Simulation summary

Formula & Space group & System & Functional & Energy of substitution [eV] \\
\hline
Nb$_2$SSe$_7$W$_2$ & Pm, monoclinic & Br$_{\mathrm{Se}}$ (site 7 of 7), on 1 of 14 sublattice sites & PBE+D3(BJ) & -0.70 \\